DFT results

Q: What does PET-MAD-S 1.6 (machine-learned potential) give for GaIn3N4 [Pm] (+1% biaxial strain in the (001) plane)?
A: The E$_{strained}$ − E$_{unstrained}$ is 2.252 meV atom⁻¹ and the direction-averaged in-plane stress σ$_{ip}$ (positive for tension) is 2.484 GPa.

Q: What does DFT (PBE) give for BAl$_6$PAs$_6$ [Imm2, orthorhombic]?
A: The ρ$_{calc}$ is 3.567 g/cm³, the average nearest-neighbor distance ⟨d$_{NN}$⟩ is 2.399 angstrom, the a-axis lattice constant is 3.924 angstrom, the unit-cell edge length b is 3.924 angstrom, the c is 39.49 angstrom and the avg. NN distance at the B site (4 neighbors) is 2.262 angstrom.